[LAK on r2SCAN geometries] a-InGaZnO (In:Ga:Zn = 1:2:1), O atom (bonded to 2 Ga and 2 Zn; 3.50 Å from the defect) at interstitial H (charge +1; as a hydroxyl; nearest metals Ga at 2.4 Å, Ga at 2.4 Å, Zn at 2.4 Å, Ga at 2.7 Å and Zn at 2.8 Å) (remark: such values missed their lab check; a learned potential made the glass; the sign means little, as η is near 1): ¹⁷O NMR quadrupolar coupling parameter C_Q = -2.17 MHz
[HSE06 on r2SCAN geometries] reduced-density amorphous InGaZnO4 (ρ = 5.24 g cm⁻³), O atom (bonded to 2 In and 1 Zn at 1.99 to 2.11 Å), quenched, defect-free, sample ID 3 (remark: such values missed their lab check; a learned potential made the glass): ¹⁷O NMR quadrupolar coupling parameter C_Q = 3.52 MHz
[LAK on r2SCAN geometries] amorphous In-Zn mixed oxide with a molar In-to-Zn ratio of 1:2, O atom (bonded to 2 In and 2 Zn; 3.53 Å from the defect) at interstitial H (charge +1; as a hydroxyl; nearest metals Zn at 2.3 Å, Zn at 2.4 Å, In at 2.4 Å, Zn at 2.4 Å and In at 2.8 Å) (remark: such values missed their lab check; a learned potential made the glass): ¹⁷O NMR quadrupolar coupling parameter C_Q = 2.92 MHz
[HSE06 on r2SCAN geometries] a-InGaZnO (In:Ga:Zn = 1:4:1), O atom (neighbours Ga at 1.85 Å (which has 3 O), Zn at 1.95 Å (4 O), In at 2.06 Å (6 O); 3.23 Å from the defect) at an O vacancy (charge 0; the missing O was bonded to 3 Ga; nearest metals Ga at 1.4 Å, Ga at 1.6 Å, Ga at 2.1 Å, Ga at 2.8 Å and Ga at 3.4 Å) (remark: such values missed their lab check; a learned potential made the glass): ¹⁷O NMR quadrupolar coupling parameter C_Q = 5.39 MHz, EFG tensor asymmetry = 0.63
[LAK on r2SCAN geometries] amorphous In-Ga mixed oxide with a molar In-to-Ga ratio of 1:2, O atom (bonded to 1 In and 2 Ga; 3.22 Å from the defect) at an O vacancy (charge +2; the missing O was bonded to 4 Ga; nearest metals Ga at 2.1 Å, Ga at 2.1 Å, Ga at 2.1 Å, Ga at 2.2 Å and Ga at 3.3 Å) (remark: such values missed their lab check; a learned potential made the glass): ¹⁷O NMR quadrupolar coupling parameter C_Q = 4.30 MHz
[HSE06 on r2SCAN geometries] amorphous In-Ga mixed oxide with a molar In-to-Ga ratio of 1:1, O atom (bonded to 2 In and 1 Ga; 2.93 Å from the defect) at an O vacancy holding two H (charge 0; as two H on metals; the missing O was bonded to 1 In and 2 Ga; nearest metals Ga at 1.9 Å, Ga at 2.0 Å, In at 2.2 Å, In at 3.5 Å and Ga at 3.7 Å) (remark: such values missed their lab check; a learned potential made the glass): ¹⁷O NMR quadrupolar coupling parameter C_Q = 5.46 MHz
[HSE06 on r2SCAN geometries] a-InGaZnO (In:Ga:Zn = 5:1:6), O atom (bonded to 2 In and 2 Zn at 1.98 to 2.27 Å), quenched, defect-free, sample ID 3 (remark: such values missed their lab check; a learned potential made the glass; the sign means little, as η is near 1): ¹⁷O NMR quadrupolar coupling parameter C_Q = 2.79 MHz
[LAK on r2SCAN geometries] a-InGaZnO (In:Ga:Zn = 1:3:2), O atom (bonded to 1 In, 1 Ga and 1 Zn; 3.25 Å from the defect) at interstitial H (charge +1; as a hydroxyl; nearest metals Ga at 2.3 Å, Zn at 2.4 Å, Zn at 2.7 Å, Zn at 2.7 Å and Ga at 3.2 Å) (remark: such values missed their lab check; a learned potential made the glass): ¹⁷O NMR quadrupolar coupling parameter C_Q = 4.96 MHz
[HSE06 on r2SCAN geometries] a-InGaZnO (In:Ga:Zn = 4:1:1), O atom (bonded to 3 In; 3.99 Å from the defect) at interstitial H (charge +1; as a hydroxyl; nearest metals In at 2.3 Å, In at 2.6 Å, Zn at 2.6 Å, In at 2.6 Å and In at 2.8 Å) (remark: such values missed their lab check; a learned potential made the glass): ¹⁷O NMR quadrupolar coupling parameter C_Q = 5.49 MHz
[HSE06 on r2SCAN geometries] a-Ga2O3, O atom (bonded to 3 Ga; 2.67 Å from the defect) at an O vacancy holding one H (charge +1; as H on metal; the missing O was bonded to 3 Ga; nearest metals Ga at 1.7 Å, Ga at 1.9 Å, Ga at 2.5 Å, Ga at 3.1 Å and Ga at 3.5 Å) (remark: such values missed their lab check; a learned potential made the glass): ¹⁷O NMR quadrupolar coupling parameter C_Q = 4.95 MHz
[r2SCAN] a-InGaZnO (In:Ga:Zn = 10:1:1), O atom (bonded to 4 In; 2.99 Å from the defect) at an O vacancy holding one H (charge -1; as H on metal; the missing O was bonded to 3 In; nearest metals In at 2.1 Å, In at 2.2 Å, In at 2.4 Å, Ga at 2.9 Å and In at 3.5 Å) (remark: such values missed their lab check; a learned potential made the glass; it may ionize in a larger cell; metals trap two of the electrons, and in HSE06 such forms are almost never as stable as charge +1; includes a lasting rearrangement of the glass): ¹⁷O NMR quadrupolar coupling parameter C_Q = 1.19 MHz, EFG tensor asymmetry = 0.55
[r2SCAN] amorphous In-Ga-Zn oxide (In:Ga:Zn = 2:2:1), O atom (bonded to 1 In, 1 Ga and 1 Zn at 1.89 to 2.05 Å), defect-free, quenched sample 5 (remark: such values missed their lab check; a learned potential made the glass): ¹⁷O NMR quadrupolar coupling parameter C_Q = 4.67 MHz, EFG tensor asymmetry = 0.40
[LAK on r2SCAN geometries] a-InGaZnO (In:Ga:Zn = 2:1:2), O atom (bonded to 3 In and 1 Zn; to 2 In and 1 Zn without the defect; 2.45 Å from the defect) at interstitial H (charge -1; as H on metal; nearest metals In at 1.9 Å, In at 2.0 Å, Zn at 3.1 Å, Zn at 3.2 Å and In at 3.3 Å) (remark: such values missed their lab check; a learned potential made the glass; the structure isn't a minimum in HSE06; usually not the lowest form at this charge): ¹⁷O NMR quadrupolar coupling parameter C_Q = 2.31 MHz
[HSE06 on r2SCAN geometries] amorphous In-Zn mixed oxide with a molar In-to-Zn ratio of 1:1, O atom (bonded to 4 In; 3.59 Å from the defect) at interstitial H (charge +1; as a hydroxyl; nearest metals In at 2.6 Å, In at 2.6 Å, In at 2.7 Å, In at 2.8 Å and In at 2.8 Å) (remark: such values missed their lab check; a learned potential made the glass; includes a lasting rearrangement of the glass): ¹⁷O NMR quadrupolar coupling parameter C_Q = -1.34 MHz
[r2SCAN with semicore states] amorphous In-Ga-Zn oxide (In:Ga:Zn = 4:2:3), O atom (bonded to 2 In and 2 Zn at 1.90 to 2.27 Å), defect-free, quenched sample 1 (remark: such values missed their lab check; a learned potential made the glass; the sign means little, as η is near 1): ¹⁷O NMR quadrupolar coupling parameter C_Q = -1.25 MHz
[r2SCAN] a-InGaZnO (In:Ga:Zn = 3:1:1), O atom (bonded to 3 In and 1 Zn; 3.33 Å from the defect) at an O vacancy (charge 0; the missing O was bonded to 2 In and 2 Zn; nearest metals In at 1.8 Å, Zn at 2.0 Å, Zn at 2.1 Å, In at 2.4 Å and Zn at 3.2 Å) (remark: such values missed their lab check; a learned potential made the glass): ¹⁷O NMR quadrupolar coupling parameter C_Q = 2.23 MHz, EFG tensor asymmetry = 0.12